First-principles data

Ge, substitutional S, q = +1, spin S = 1/2; HSE06 (remark: from a small supercell, whose images affect the defect strongly); smallest eigenvalue of the on-site force-constant matrix of S 3.7 eV/Å²; S self-force constant in the principal direction of intermediate stiffness 3.7 eV/Å²; maximum principal value of the onsite force-constant tensor Φii of the sulfur atom 5.8 eV/Å²